Simulation summary

r²SCAN predicts that Mn3Ta3N [I4_1md] has a density of 12.50 g/cm³, an energy above competing phases of -24 meV/atom, a cohesive energy of 5.98 eV/atom and a states at Fermi level of 0.41 per eV per atom.
r2SCAN+rVV10 gives R-3m RbSmO2(10-14) on F-43m YNiSb(110) a work of separation of 0.928 J/m², a shortest distance across of 1.97 Å and an interface dipole of -2.62 eV.